According to r²SCAN, ZnV2O4(OH)2 (Pnma, orthorhombic) has a G-modulus of 51 GPa and an elastic modulus of 131 GPa.

At the r²SCAN+rVV10 level, Cs10Ge4Te3 (R3m, rhombohedral) shows a G-modulus of 5 GPa and an elastic modulus of 13 GPa.